First-principles data

We ran HSEsol on ordered AgAl0.5Ga0.5S0.5Se1.5 in #1 (remark: doubtful: it includes the strain energy of another functional's geometry) and found that its energy of mixing from Ag2Al2SSe3 and Ag2Ga2SSe3 in the C2 structure is 0.946 meV/atom.